Simulation summary

bulk CdF2 crystal in Fm-3m, etch reaction CdF2(s) + HNMe2(g) → CdF(NMe2)(g) + HF(g) by RPBE//r2SCAN+rVV10 (remark: only r2SCAN+rVV10 has a lab check's verdict) -> energy change of the overall reaction per etched atom 2.14 eV
transition state of the gas-phase reaction Hf(CH3O)3Cp + SiH(OSiH3)3 → HfH(CH3O)3 + Si(OSiH3)3(cyclo[CHCHCHCHCH]), singlet path; second reactant: a molecular model of a hydride; surface modeled: silica by ωB97X-D3(BJ) (remark: another of the model's groups binds in the highest saddle, which may lie too low) -> d(Si–C) of the forming bond 2.56 angstrom, Mayer bond index for the forming Si-C bond 0.27